Q: What does DFT-PBEsol give for the (11-20) surface of CdZnSe2 (R3m) (6.2 Å film)?
A: The specific surface energy is 0.37 J/m².